Simulation summary

SevenNet-0+D3(BJ) (machine-learned potential) gives F2 Na1 Tl1 [R-3m, rhombohedral] a formation energy per atom of -2.21 eV per atom.
DFT-PBE predicts that O3 Pb1 Ru1 S1 [Amm2, orthorhombic] (remark: doubtful: it includes the strain energy of another functional's geometry) has a formation energy per atom of -0.59 eV per atom.
PET-OMat-S (machine-learned potential) predicts that Ge1 Ni3 Pt1 Si3 [Pm, monoclinic] has a formation energy per atom of -0.47 eV per atom.
DFT-PBEsol predicts that Ta2Zr3CN4 [Amm2] has a formation energy per atom of -1.18 eV per atom.